Calculated properties

Crystal  Space group  Functional  Theoretical band gap with SOC [eV]
HfTiZnIn  P4mm  r2SCAN  0.00
MgCuSb  P63/mmc  HSE06  0.00
FeUB4  #55  r2SCAN  0.00
Hg3GaBr  C2  r2SCAN+rVV10  0.00
Ti3Ir4Zn  Pmma  r2SCAN  0.00
Pt5Co4Fe  #47  r2SCAN  0.00
Bi3Sc4Se  #65  r2SCAN+rVV10  0.00
PuNi2Rb2S4  #12  r2SCAN  0.00
SnGaIn2Ag  #129  r2SCAN  0.00
SnZn5Ag4  #71  r2SCAN  0.00
Ag2AuGe  F-43m  r2SCAN  0.00
InAu8  #139  r2SCAN  0.00
Li4MnSnW2O12  P1  HSE06  2.80
Mg2Bi  I4/mmm  HSE06  0.00
Rb4TlY3O8  R-3m  HSE06  2.89
Zn3PtPd4  #47  r2SCAN  0.00
ZnIr6Mn  #123  r2SCAN  0.00
In3Au2AgCa3  #189  r2SCAN  0.00
Al5Pt2Ca  #71  r2SCAN  0.00
Ir2TiHfLa  #119  r2SCAN  0.00
ScPd2Sb  Pmmn  r2SCAN  0.00
Ru2TlCsO8  #12  r2SCAN  0.00
SnAg9Ca2  #166  r2SCAN  0.00
ZnAu4Ba2Ge3  #115  r2SCAN  0.00